formula, case, method, remark, only stable charge state within the gap of amorphous Si3N4 [e]
Li_i near the SiO2/Si3N4 interface, "3.2 Å into the amorphous SiO2 from interface 2, bonded to 3 O at charge +1", HSE06, one site in one model; shallow levels aren't counted, 1